crystal	symmetry	method	ΔHf [eV per atom]
GaI2Br	C2/m	optB86b-vdW	-0.54